First-principles data

alpha-cristobalite SiO<sub>2</sub> (101) surface carrying 4.9 × 10¹⁴ single silanols/cm², band of the bend of OH bonded to Si (the higher in wavenumber of 2 such; one mode per cell) at the reacting site before the step O-SiH2I* + H2O → O-SiH2(OH)* + HI (earlier: SiH2I2 binds at O-H and loses I as HI), 1.6 nm² cell by rev-vdW-DF2 (remark: such values missed their lab check in r2SCAN+rVV10) → harmonic wavenumber 901 cm-1
Si(001)-(2×1):H surface (termination intact outside the sites involved), band of the umbrella of GeH3 bonded to Si (2 modes per cell) at the reacting site after the step Ge2H6(g) → GeH3* + GeH3* (at the two atoms of one dimer (bare Si and bare Si)), 2.4 nm² cell by rev-vdW-DF2 (remark: the product may have lower forms) → harmonic wavenumber (intensity-weighted mean) 746 cm-1